* Rb₂AuP in #63: HSE06 calculated direct gap E_g^dir 1.45 eV
* LuCuSi in #187, at: A: r²SCAN, harmonic r2SCAN frequency of the lowest optical mode at Γ (negative values denote imaginary frequencies) 127 cm-1, maximum Γ-point phonon frequency ω_max (r²SCAN, no non-analytic term correction) 354 cm-1, minimum r2SCAN phonon frequency at cell-doubling zone-boundary points (negative if imaginary) 50 cm-1, frequency of the leading phonon instability in r²SCAN (negative, 0 if no mode is unstable) 0 cm-1, maximum phonon frequency (r2SCAN) 371 cm-1, mean vibrational frequency from the r²SCAN functional 178 cm-1
* RaSrI₄ in #4: HSEsol cell volume per atom 44.9 Å3/atom
* RbTh₂Se₆ in #71: r2SCAN shear modulus of elasticity 23 GPa, Young's modulus of elasticity 57 GPa
* Sr₂YPO₆ in #225: r2SCAN net magnetic moment μ 0.00 Bohr magnetons per atom
* TlAsTe₂ in #227: r²SCAN+rVV10 formation energy per atom -0.11 eV atom⁻¹
* RbLi₂F₃ in #36: r2SCAN formation energy per atom -3.06 eV atom⁻¹
* Cs₂CdZnAs₂ in #187: HSEsol formation energy per atom -0.46 eV atom⁻¹